crystal, space group, system, theory, remark, result
Al3 Ga1 In4 Zr8, I4/mmm, -, PBEsol, -, "near-Fermi-level density of states (DOS, window half-width ≈ 0.4 eV) 0.638 states/eV per atom; ΔE_mix vs. P4/mmm Zr₂InAl and P4/mmm Zr₂InGa 1.831 meV per atom"
Pd7 Sc3, P1̄, -, HISS, -, "near-Fermi-level density of states (DOS, window half-width ≈ 0.4 eV) 0.246 states/eV per atom"
Ag2 Cu3 In1, P3m1, "neutral copper vacancy (V_Cu) (site 3 of 6), 48-atom cell", r2SCAN+D3(BJ), -, "near-Fermi-level density of states (DOS, window half-width ≈ 0.4 eV) 0.304 states/eV per atom"
Mg2TiSn, P4/mmm, "Pb substituting for Mg, 1 in 16", HSE06, -, "near-Fermi-level density of states (DOS, window half-width ≈ 0.4 eV) 0.456 states/eV per atom"
Y3As2Bi, P-3m1, -, r2SCAN+SOC, -, "near-Fermi-level density of states (DOS, window half-width ≈ 0.4 eV) 0.177 states/eV per atom"
Ag6 Al6 Ca1, C2/m, -, optB88-vdW, -, "near-Fermi-level density of states (DOS, window half-width ≈ 0.4 eV) 0.300 states/eV per atom"
As1 Cu3 S4, P4̄3m, -, LDA, -, "near-Fermi-level density of states (DOS, window half-width ≈ 0.4 eV) 0.392 states/eV per atom"
ScZrGa4, Imm2, "Ta substituting for Sc, 25% Ta", N12, -, "near-Fermi-level density of states (DOS, window half-width ≈ 0.4 eV) 0.340 states/eV per atom"
Hf1 S1 Se3 Ta1, P3m1, "neutral hafnium vacancy (V_Hf), 24-atom cell", r2SCAN, -, "near-Fermi-level density of states (DOS, window half-width ≈ 0.4 eV) 0.602 states/eV per atom"
Ag7 Al3, Pm, "cadmium substituting for silver (Cd_Ag) (site 3 of 7), 1 in 28", PBEsol, -, "near-Fermi-level density of states (DOS, window half-width ≈ 0.4 eV) 0.245 states/eV per atom"
Cr1 Ru5, P6̄2m, -, r2SCAN, -, "near-Fermi-level density of states (DOS, window half-width ≈ 0.4 eV) 0.894 states/eV per atom"
AuIn2, Fm-3m, "Be substituting for In, 1 in 16", PBEsol+U+SOC, doubtful, "near-Fermi-level density of states (DOS, window half-width ≈ 0.4 eV) 0.303 states/eV per atom"
D019 Ti3Sn, P63/mmc, -, LDA, -, "near-Fermi-level density of states (DOS, window half-width ≈ 0.4 eV) 1.273 states/eV per atom"
C1 Si7 Sn2, R3m, "oxygen substituting for carbon (O_C), 1 in 4", HSE06, -, "near-Fermi-level density of states (DOS, window half-width ≈ 0.4 eV) 0.064 states/eV per atom"
Al4 Cu1 Ni3, Im3̄m, "neutral copper on the aluminum site (Cu_Al), 32-atom cell", PBEsol, -, "near-Fermi-level density of states (DOS, window half-width ≈ 0.4 eV) 0.373 states/eV per atom"
GdAl3C3, P63/mmc, -, r2SCAN, -, "near-Fermi-level density of states (DOS, window half-width ≈ 0.4 eV) 0.038 states/eV per atom; spin polarization near the Fermi level 70.98 %; maximum site-projected spin moment 6.780 μB"
Ca2 O7 Ru2, I4₁/amd, -, vdW-DF3-opt2, -, "near-Fermi-level density of states (DOS, window half-width ≈ 0.4 eV) 0.670 states/eV per atom"
S6 Se4 Sn4 Ta1, P3m1, "arsenic substituting for sulfur (As_S) (site 6 of 6), 1 in 18", HSEsol, -, "near-Fermi-level density of states (DOS, window half-width ≈ 0.4 eV) 0.224 states/eV per atom"
Pt3AgCu2Al2, Pmmm, "Cd substituting for Cu, 1 in 8", SOGGA, -, "near-Fermi-level density of states (DOS, window half-width ≈ 0.4 eV) 0.270 states/eV per atom"
Ti₂GaC MAX phase, -, -, OFR2, -, "near-Fermi-level density of states (DOS, window half-width ≈ 0.4 eV) 0.381 states/eV per atom"
Bi1 Ni1, Cmcm, "aluminum substituting for nickel (Al_Ni), 1 in 12", r2SCAN, -, "near-Fermi-level density of states (DOS, window half-width ≈ 0.4 eV) 0.609 states/eV per atom"
Pd6SnTe2, P-62m, "P substituting for Te, 1 in 6", AM05, -, "near-Fermi-level density of states (DOS, window half-width ≈ 0.4 eV) 0.431 states/eV per atom"
Ge2 Se3, R3̄m, "phosphorus substituting for selenium (P_Se) (6-fold site), 1 in 21", HSE06, -, "near-Fermi-level density of states (DOS, window half-width ≈ 0.4 eV) 0.316 states/eV per atom"
Cu1 Zn1, Fd3̄m, -, LDA, -, "near-Fermi-level density of states (DOS, window half-width ≈ 0.4 eV) 0.262 states/eV per atom"